{"compound": "GaAl2As3", "space_group": "P3m1", "system": "on the lattice of GaAl2P3", "method": "DFT (PBE)", "C33 [GPa]": 182.3, "C44 [GPa]": 35.44}
{"compound": "Nb2AsP3", "space_group": "Cm", "method": "DFT (PBE)", "lowest optical phonon frequency at Γ (imaginary shown as negative) [cm⁻¹]": 151.4}
{"compound": "W2Mo2Ge3Si5", "space_group": "Pm", "method": "optB88-vdW", "average DOS within approximately ±0.4 eV of the Fermi level [states/eV per atom]": 0.193}
{"compound": "Li3Bi", "space_group": "P63/mmc", "method": "vdW-DF-C09", "lowest optical phonon frequency at Γ (imaginary shown as negative) [cm⁻¹]": 37.89}
{"compound": "Y3GaAl4O12", "space_group": "R3", "method": "SevenNet-l3i5 (machine-learned potential)", "B0 [GPa]": 161}
{"compound": "Ga2Al3P2As3", "space_group": "R3m", "method": "DFT (PBE)", "atomic volume [Å³ per atom]": 22.5}
{"compound": "CdInAlS4", "system": "freestanding sheet", "method": "PBE+D3(BJ)", "remark": "doubtful", "EA [eV]": 4.36}
{"compound": "BiSbSeTe2", "system": "freestanding sheet, strained +1.5% along both in-plane axes", "method": "r²SCAN+D3(BJ)", "remark": "doubtful", "VBM depth below vacuum [eV]": 5.53}
{"compound": "Sn5Si7", "space_group": "Cm", "system": "(001) biaxial strain, ε∥ = +2%, ε⊥ = 0", "method": "DFT (r2SCAN)", "average distance from each atom to its closest neighbor [Å]": 2.511, "shortest Si–neighbor distance in the first coordination shell [Å]": 2.388, "distance from Si to its farthest first-shell neighbor [Å]": 2.666}
{"compound": "ordered Si0.375Ge0.625", "space_group": "Pmm2", "method": "DFT (LDA)", "calculated minimum direct band gap [eV]": 0.628}
{"compound": "LaMn3Si2", "space_group": "P6/mmm", "system": "magnetic moments reversed on every other (0001) plane", "method": "DFT (LDA)", "net magnetization [μ_B/atom]": 0.00}
{"compound": "Ba2TiSnO6", "space_group": "P4/mmm", "system": "(001) plane strained biaxially by +2%", "method": "DFT (PBEsol)", "atomic volume [Å³ per atom]": 13.7}
{"compound": "zinc-blende Si0.5Ge0.5", "system": "(001) plane strained biaxially by +1.6%", "method": "Tersoff (force field)", "strain energy [meV atom⁻¹]": 5.065, "⟨σ∥⟩ (tension positive) [GPa]": 2.342}
{"compound": "Pb6S3SeTe2", "space_group": "C2/m", "system": "(100) plane strained biaxially by +0.5%", "method": "PET-OMAD-S (machine-learned potential)", "strain energy [meV atom⁻¹]": 0.382, "⟨σ∥⟩ (tension positive) [GPa]": 0.422}
{"compound": "LaThW2B8", "space_group": "Amm2", "system": "(001) plane strained biaxially by -0.75%", "method": "r²SCAN+D3(BJ)-ATM+SOC", "average DOS within approximately ±0.4 eV of the Fermi level [states/eV per atom]": 0.226, "strain energy [meV atom⁻¹]": 2.035, "⟨σ∥⟩ (tension positive) [GPa]": -4.003}
{"compound": "HfTa2C3", "space_group": "Cmcm", "method": "DFT (PBEsol)", "atomic volume [Å³ per atom]": 11.3}